Simulation summary

| Compound | Space group | System | Functional | Result |
|---|---|---|---|---|
| NbMoS4 | C2/m | 2D sheet, 1 layer | PBE+D3(BJ) | heat of formation -1.0 eV/atom |
| Si7Ge | R3 | - | LDA | electronic DOS in a window of about ±0.4 eV centered on the Fermi energy 0.109 states/eV per atom |